DFT results

When a neutral vacancy on the As sublattice (site 1 of 3) in trigonal Ga₅AlP₃As₃ (space group P3m1) (36-atom supercell, elemental reference states) is calculated with hybrid DFT (HSE06) (remark: doubtful: it includes the strain energy of another functional's geometry), the defect formation energy is 3.82 eV.

We ran DFT (r2SCAN) on neutral H at an interstitial site in tetragonal ZrV₄Ru₅ (space group P4/mmm) (40-atom supercell, elemental reference states) and found that its defect formation energy is -0.38 eV.

When a neutral vacancy on the Rh sublattice in monoclinic Mg₂ZrRh (space group C2/m) (32-atom supercell, elemental reference states) is calculated with SCAN+rVV10 (remark: doubtful: it includes the strain energy of another functional's geometry), the defect formation energy is 2.45 eV.

We ran DFT-PBEsol on a neutral Sb vacancy (site 1 of 2) in AuSn5Sb4 (space group I4/mmm) (30-atom cell, from the pure elements) (remark: doubtful) and found that its defect formation energy is 0.86 eV.

When a neutral vacancy on the Ti sublattice (next to 12 Ti) in tetragonal Ti₄Zn (space group I4/mmm) (25-atom host supercell, Ti-rich regime) is calculated with hybrid DFT (HSE06) (remark: doubtful: it includes the strain energy of another functional's geometry), the defect formation energy is 2.41 eV.

We ran DFT (r2SCAN) on a neutral Se interstitial in triclinic HgZn₃SSe₃ (space group P1) (32-atom supercell, elemental reference states) and found that its defect formation energy is 2.00 eV.

We ran hybrid DFT (HSE06) on neutral antisite Mg on the Zn sublattice (site 1 of 2) in tetragonal ordered Mg₀.₅Zn₀.₅O (space group P4̄2₁m) (32-atom supercell, elemental reference states) and found that its defect formation energy is -2.25 eV.

We ran hybrid DFT (HSE06) on a neutral K interstitial in rhombohedral RbKPb₂I₆ (space group R3) (30-atom supercell, elemental reference states) (remark: doubtful: it includes the strain energy of another functional's geometry) and found that its defect formation energy is -0.50 eV.

When neutral antisite Al on the Mg sublattice (next to 1 Al, 3 Mg and 12 Zn) in monoclinic Mg₃Zn₈Al (space group Cm) (36-atom supercell, elemental reference states) is calculated with DFT (r2SCAN), the defect formation energy is 0.76 eV.

We ran hybrid DFT (HSE06) on a neutral vacancy on the O sublattice (site 2 of 6) in orthorhombic Al₄GeSiO₁₀ (space group Amm2) (48-atom supercell, elemental reference states) (remark: doubtful: it includes the strain energy of another functional's geometry) and found that its defect formation energy is 6.88 eV.

We ran hybrid DFT (HSE06) on neutral antisite Ru on the Al sublattice in orthorhombic Ti₃Ru₄Al (space group Pmmm) (32-atom supercell, elemental reference states) (remark: doubtful: it includes the strain energy of another functional's geometry) and found that its defect formation energy is 2.97 eV.

When a neutral Sc interstitial in hexagonal Sc₃O (space group P6₃/mcm) (24-atom host supercell, O-rich regime) is calculated with DFT-PBEsol, the defect formation energy is 4.97 eV.